Within DFT-r2SCAN, PdNiSi$_{2}$ (space group P2$_{1}$/m, No. 11) is found to have a Debye temperature (elastic) of 471.2 K.
CsRbLiCdF$_{6}$ (space group F$\bar{4}$3m, No. 216) was studied in SevenNet-0 (machine-learned potential), where its Debye temperature (elastic) equals 180.1 K.
SrAgO$_{2}$ (space group C2/m, No. 12) was studied in DFT-r2SCAN, where its Debye temperature (elastic) equals 320.5 K.
Sc$_{3}$HfO (space group Cm, No. 8) was studied in DFT-r2SCAN, where its Debye temperature (elastic) equals 371.7 K.
K2TaNbO6 (space group Fm-3m) was studied in DFT-r2SCAN, where its Debye temperature (elastic) equals 666.1 K.
Within DFT-PBEsol, SrCaAg (space group C2/m, No. 12) is found to have a Debye temperature (elastic) of 174.2 K.
KGeF$_{2}$Cl (space group P2$_{1}$/m, No. 11) was studied in DFT-PBEsol, where its Debye temperature (elastic) equals 169.6 K.
AgAlSiSe$_{4}$ (space group I$\bar{4}$, No. 82) was studied in DFT-PBEsol, where its Debye temperature (elastic) equals 240.6 K.
TaAlN2 (space group P3m1) was studied in DFT-r2SCAN, where its Debye temperature (elastic) equals 446.1 K.
MgZnPb4Sn4Te10 (space group Pm) was studied in PET-OMAD-S (machine-learned potential), where its Debye temperature (elastic) equals 166.1 K.
La4SOSe4 (space group Amm2) was studied in SevenNet-l3i5+D3(BJ) (machine-learned potential), where its Debye temperature (elastic) equals 241.8 K.
ScSn$_{2}$Ge (space group Cmcm, No. 63) was studied in PET-MAD-S 1.6 (machine-learned potential), where its Debye temperature (elastic) equals 260.3 K.
SrPb$_{2}$SnO (space group P4/mmm, No. 123) was studied in optPBE-vdW, where its Debye temperature (elastic) equals 199.9 K.
Within DFT-PBEsol, Sr$_{3}$Ir$_{2}$Ga$_{4}$ (space group C2/m, No. 12) is found to have a Debye temperature (elastic) of 207.2 K.
Within DFT-PBEsol, BaIr$_{2}$In$_{5}$ (space group Immm, No. 71) is found to have a Debye temperature (elastic) of 199.0 K.
Within DFT-PBEsol, MgLa$_{2}$Y (space group I$\bar{4}$m2, No. 119) is found to have a Debye temperature (elastic) of 197.7 K.